First-principles data

BaPdGa6 (P4/mmm, tetragonal), biaxial ε∥ = -1%, (001) plane by DFT-r2SCAN → lattice constant a 4.430 Å, lattice constant c 8.140 Å, density 6.881 g/cm³, mean distance to the nearest neighbour 2.686 Å, shortest distance from Ga to its first shell of neighbours 2.571 Å, longest distance from Ga to its first shell of neighbours 2.694 Å
K2FeSe2O6 (R-3m) by OFR2 (remark: doubtful) → mean electron effective mass 8.05 m_e
CrMnPt6 (P4/mmm, tetragonal), ε_biax = +2% in the (110) plane, all other strains zero by DFT-PBEsol (remark: doubtful) → energy relative to the unstrained cell 19.74 meV/atom
YBiS (P4/nmm, tetragonal) by WC → density of states within about 0.4 eV of the Fermi level 0.129 states/eV per atom
Y6HgIn5 (Cmmm, orthorhombic) by DFT-PBEsol → formation energy -0.57 eV/atom
YScO3 (Pmn2_1, orthorhombic) by DFT-PBEsol → formation energy -3.51 eV/atom
CoPtPdSi3 (P4mm, tetragonal), under an applied pressure of 10 GPa by DFT-r2SCAN → density of states within about 0.2 eV of the Fermi level 0.439 states/eV per atom
Sc8AsPBi6 (Immm), +1% biaxial strain in the (100) plane by DFT-r2SCAN → volume 25.5 Å³/atom
Sn2C5Si (Pmm2, orthorhombic) by PET-OMat-S (machine-learned potential) → lowest optical phonon at the zone centre (negative if imaginary) -624.4 cm⁻¹
Cd8Al (I4/mmm, tetragonal) by DFT-r2SCAN → lowest optical phonon at the zone centre (negative if imaginary) 45.03 cm⁻¹
BNH2 (P4_32_12, tetragonal), under an applied pressure of 1.5 GPa by HISS → mean electron effective mass 1.31 m_e
Zr3AlN (Cmcm, orthorhombic) by r2SCAN+rVV10 → calculated band gap 0.00 eV